DFT results

| compound | symmetry | system | theory | result |
|---|---|---|---|---|
| monoclinic Cd₆SSe₂Te₃ | Pm, no. 6 | - | r2SCAN | electron band mass 0.10 m₀ |
| orthorhombic In₅Ga₃N₈ | C222, no. 21 | - | TASK | median of the optical transition energies 6.672 eV |
| Zr2Pt2Se7Te | P3m1 | +2.4% shear strain between [1-100] and [11-20] | r2SCAN+D3(BJ) | density of states N(E) averaged over approximately EF ± 0.4 eV 0.181 states/eV per atom; strain energy Es 2.116 meV atom⁻¹; τ 1.179 GPa |
| tetragonal BaFeCoP₂ | I4̄m2, no. 119 | - | r2SCAN | mean atomic volume 17.6 Å3/atom |